First-principles data

crystal & space group & theory & theoretical least direct gap [eV] \\
\hline
PbSn$_3$Te$_4$ & Pm-3m & r2SCAN+rVV10 & 0.08 \\
BiCd$_2$Cl$_7$ & P2$_1$ & HSE06 & 4.44 \\